Computed values

Calculations on Li2WO4 in R-3, No. 148 with DFT (r2SCAN) yield a formation energy from the elements of -2.42 eV/atom. As measured, it has a formation enthalpy of -2.373 eV/atom.

Calculations on La3PdN in Pnma, No. 62 with DFT (r2SCAN) yield a formation energy from the elements of -0.97 eV/atom.

With r2SCAN+rVV10, we obtain for CsSn2I4Br in I4/mcm, No. 140 a formation energy from the elements of -0.92 eV/atom.

With r2SCAN+rVV10, we obtain for Cs3SbSe4 in P2_1/m, No. 11 a formation energy from the elements of -1.05 eV/atom.

Calculations on RbK2Cu3P2 in R-3m with DFT (r2SCAN) yield a formation energy from the elements of -0.42 eV/atom.

Calculations on IrSbS in Pca2_1, No. 29 with DFT (r2SCAN) yield a formation energy from the elements of -0.58 eV/atom.

With DFT-PBEsol, we obtain for β-Ge3N4 in P63/m a formation energy from the elements of -0.16 eV/atom. Measurements on Ge3N4 (phase not stated) find a formation enthalpy of -63 kJ/mol.

With r2SCAN+U, we obtain for Ac2CoInO6 in R-3, No. 148 a formation energy from the elements of -2.68 eV/atom.